MACE-MPA-0 (machine-learned potential) run on Sc4AuCu2Ga (R-3m) finished: volume = 18.4 Å3/atom
r2SCAN run on Ga3Al2As2Sb3 (I-4m2) finished: min. optical phonon freq. at Γ (imag. as negative) = 45.57 cm⁻¹
PBEsol run on PtCuF4 (Immm, no. 71), +3% uniaxial strain along [100], other dimensions held finished: net magnetization = 0.09 μB/atom
optB86b-vdW run on MoPt7 (P-6m2, no. 187) finished: volume = 15.4 Å3/atom
OFR2 run on cubic SrTiO3 (Pm-3m, no. 221), +1.5% shear strain between [001] and [110] finished: absorption edge at α = 10 μm⁻¹ = 2.752 eV, reflectivity R(λ = 589 nm) = 21.90 %, index of refraction n for 589 nm light = 2.759, extinction coefficient at 589 nm = 0.001, index of refraction n for 193 nm light = 1.826, extinction coefficient at 193 nm = 0.748; vs lab value: unstrained SrTiO3 (cubic perovskite, Pm-3m): refractive index 2.38 (at 633 nm, 298 K)
PBEsol run on Zr4RhGa (P4/mcc, no. 124), on the lattice of Zr4CoGa finished: computed E_gap = 0.00 eV
PBEsol run on W3Co4Ag (P3m1) finished: D(E) averaged from about 0.2 eV below to about 0.2 eV above EF = 1.020 states/eV per atom, spin polarisation of the electronic states near the Fermi level = -33.99 %, maximum site-projected spin moment = 1.693 Bohr magnetons
PBEsol run on β-cristobalite SiO2 (I-42d, no. 122), +1.2% biaxial strain in the (100) plane finished: energy relative to the unstrained structure = 0.941 meV atom⁻¹, mean in-plane stress σ∥ (positive = tensile) = 1.111 GPa